Computed values

AgAl3Bi2Te2 [P-4m2, No. 115] by DFT (r2SCAN) => lowest zone-centre optic mode frequency (negative when imaginary) 32.38 1/cm, Tr(κL)/3 at 300 K 3.821 W m-1 K-1, κL perpendicular to c at 300 K 4.708 W m-1 K-1, directionally averaged lattice thermal conductivity at 300 K without isotope scattering 3.842 W m-1 K-1